{"compound": "AsGa", "system": "Ga-Te pair (Ga_As–Te_As), charge state 0, total spin 1/2, point group approx. Cs", "method": "r²SCAN on HSE06 geometries", "net spin on all the As atoms [electrons]": 0.35, "net spin on all the Ga atoms [electrons]": 0.60, "net spin on all the Te atoms [electrons]": 0.05}